Compound, Symmetry, System, Functional, Remark, Result
triclinic V4CdO10, "P-1, No. 2", -, r²SCAN+U, -, B_0 105 GPa
orthorhombic Pd5Sr2As3, "Ibam, No. 72", -, DFT-r2SCAN, -, minimum site-exchange energy of two unlike atoms 0.48 eV
hexagonal Zr3O, "P6_322, No. 182", non-spin-polarized, DFT-r2SCAN, -, formation energy from the elements -1.5 eV per atom
monoclinic WGeAs (110), "C2/m, No. 12", -, DFT-r2SCAN, -, WF 5.0 eV
CaPtZn, Pnma, -, r²SCAN+rVV10, -, average volume per atom 19 Å³/atom
orthorhombic Nb5Ge (010), "Cmmm, No. 65", -, DFT-r2SCAN, -, E_surf 1.9 J m⁻²
orthorhombic Ti2PbBaO6, "Amm2, No. 38", -, DFT-HSE06, -, theoretical energy band gap 3.2 eV
tetragonal W7Ta, "P4/mmm, No. 123", N interstitial, BEEF-vdW, -, binding energy of an extra nitrogen atom to the host lattice -0.45 eV; lattice volume expansion due to a single nitrogen interstitial 6.5 Å3; change in total magnetic moment of the cell on adding one N atom 0.00 μ_B
hexagonal Cu5Si (pentacopper silicide), "P-62m, No. 189", (0001)-oriented surface, DFT-r2SCAN, "on the Cu side of (0001), next to Cu", activation barrier E_a for NH3(ads) dissociation calculated with the r2SCAN functional 1.54 eV; dissociative adsorption barrier of gas-phase NH3 (r2SCAN) 0.95 eV; NH3 dissociated-state energy with the fragments next to each other (r2SCAN meta-GGA) -0.14 eV; transition-state energy E_TS for dissociative adsorption of NH3 (r²SCAN) 0.948 eV
K2Zn5As4, Cmcm, (100) surface, DFT-r2SCAN, -, "molecular H2 adsorption energy (DFT, r2SCAN) -0.05 eV"
orthorhombic SrGa2Se4 (strontium selenogallate), "Cccm, No. 66", -, r²SCAN+rVV10, -, elongation ratio of the Wulff shape 1.61; degree of flatness of the equilibrium particle shape 1.018; surface area fraction of the dominant form on the equilibrium crystal shape 52 %; weighted surface energy of the Wulff shape 0.46 J m⁻²; E_form (5 nm NP) -1.127 eV per atom; sphericity Ψ of the equilibrium particle shape 0.88
Ag5Au2Al, Pbam, (041) surface, the study of adsorption in HSE06 (starting from r²SCAN's structures), -, E_ads(H) from HSE06 -0.02 eV; E_ads(Cl) from HSE06 -1.05 eV; HSE06 adsorption energy of H relative to that of Cl 1.03 eV